Compound; Case; Functional; Remark; Result
amorphous InGaZnO4; O atom (bonded to 1 In, 1 Ga and 1 Zn at 1.83 to 2.17 Å) (the lower in coupling of 2 such), defect-free, quenched sample 4; r2SCAN; "such values missed their lab check; a learned potential made the glass"; "¹⁷O QCC (C_Q) 3.32 MHz; quadrupole asymmetry parameter η 0.45"
amorphous multicomponent oxide with In, Ga and Zn cations in a mole ratio of 1:3:2; "O atom (bonded to 1 Ga and 2 Zn; 2.90 Å from the defect) at interstitial H (charge -1; as H on metal; nearest metals Ga at 1.6 Å, Zn at 1.8 Å, Ga at 3.0 Å, Ga at 3.3 Å and Zn at 3.4 Å)"; HSE06 on r2SCAN geometries; "such values missed their lab check; a learned potential made the glass; usually not the lowest form at this charge"; ¹⁷O QCC (C_Q) 5.80 MHz
amorphous In-Ga-Zn oxide (In:Ga:Zn = 2:1:1); "O atom (bonded to 2 In, 1 Ga and 1 Zn; 3.38 Å from the defect) at interstitial H (charge -1; as a hydroxyl; nearest metals In at 2.5 Å, In at 2.7 Å, Zn at 2.8 Å, Zn at 2.8 Å and In at 2.9 Å)"; HSE06 on r2SCAN geometries; "such values missed their lab check; a learned potential made the glass; the structure isn't a minimum in HSE06; metals trap two of the electrons, and in HSE06 such forms are almost never as stable as charge +1; includes a lasting rearrangement of the glass"; ¹⁷O QCC (C_Q) 1.86 MHz